Be4Te3O (P-43m) was studied in LDA (remark: doubtful: it includes the strain energy of another functional's geometry), where its excess enthalpy over a mechanical mixture of F-43m BeTe and F-43m BeO equals 382.3 meV per atom. Be₂TeO (No. 115) was studied in rSCAN (remark: doubtful: it includes the strain energy of another functional's geometry), where its excess enthalpy over a mechanical mixture of F-43m BeTe and F-43m BeO equals 749.3 meV per atom.